Calculated properties

Sb4S3Te3 in C2/m (-1% biaxial strain in the (001) plane) was studied in PBE+D3(BJ), where its energy relative to the unstrained cell equals 1.151 meV/atom and its mean in-plane stress, positive in tension equals -0.667 GPa.
TaW2Mo in #10 ((001) plane strained biaxially by +2.25%) was studied in EAM (force field), where its energy relative to the unstrained cell equals 22.88 meV/atom and its mean in-plane stress, positive in tension equals 9.748 GPa.